Computed values

[r²SCAN + SOC] Ga2Ba2KF11 (I4/mmm): VB spin splitting = 0.00 meV, α (VB spin splitting) = 0.00 eV Å, conduction band spin-splitting energy = 0.00 meV, conduction-band spin-splitting coefficient α = 0.00 eV Å
[r2SCAN meta-GGA] CuPdLaP2 (I-4m2): Fermi-level density of states = 0.33 per eV per atom
[r2SCAN meta-GGA] ZnCuIrMg (Pmmm): number of electrons in occupied 5d states per Ir atom = 8.7, DOS-weighted average of E − EF over occupied Ir 5d states = -2.48 eV, number of electrons in occupied 3d states per Cu atom = 9.8, DOS-weighted average of E − EF over occupied Cu 3d states = -3.22 eV, number of electrons in occupied 3d states per Zn atom = 10, DOS-weighted average of E − EF over occupied Zn 3d states = -7.51 eV
[r2SCAN meta-GGA] barium pyroborate (P21/c): elastic constant C44 = 18.7 GPa, elastic constant C55 = 29.3 GPa, elastic constant C66 = 30.0 GPa, elastic constant C15 = 11.7 GPa, elastic constant C25 = -0.5 GPa, elastic constant C35 = 9.3 GPa
[r2SCAN meta-GGA] CrWB2 (Amm2): CIELAB lightness L* = 79, redness (a*) = -2, colour coordinate b* = 4, CIELAB chroma C* = 5
[r2SCAN meta-GGA] Zr2HfAs2 (P4/mbm): shear modulus = 71.4 GPa, Young's modulus E = 182 GPa, Poisson coefficient = 0.28, ρ = 8.85 g/cc, bulk modulus −V(∂P/∂V) = 137 GPa, universal elastic anisotropy (AU) = 0.44
[r²SCAN + SOC] TiCaSb (P4/nmm): magnetocrystalline anisotropy coefficient = 0.11 MJ/m³, MCA energy = 0.050 meV per magnetic atom
[r2SCAN meta-GGA] CsTcH2F8 (P-1): E_hull = 0.0 meV per atom, E_coh per atom = 3.85 eV per atom, ρ = 3.44 g/cc
[HSE06 hybrid DFT] AuLaTe2 (Pm): calculated smallest valence-to-conduction band separation at the same k-point = 0.87 eV, calculated Eg (with SOC) = 0.46 eV, calculated smallest direct gap including spin–orbit coupling (SOC) = 0.71 eV
[r²SCAN+U] Ce3Na5O8 (R-3m): minimum cerium–oxygen bond distance d_min = 2.28 Å, minimum sodium–oxygen bond distance d_min = 2.44 Å
[r2SCAN meta-GGA] CuLa4LiO8 (Cmmm): electron effective mass along [001] = 1.9 m_0, electron effective mass along a = 2.1 m_0
[r2SCAN meta-GGA] Ga3CuCa3Si2 (P-62m): unscreened free-electron (Drude) plasma energy = 3.23 eV, unscreened plasma energy (minimum over polarisation directions) = 3.13 eV, energy of the lowest-lying plasmon = 13.92 eV, solar absorptivity of the opaque material = 42 %, daylight transmission at 10 nm thickness = 15 %, width of the energy range where the principal components of Re ε differ in sign = 0.00 eV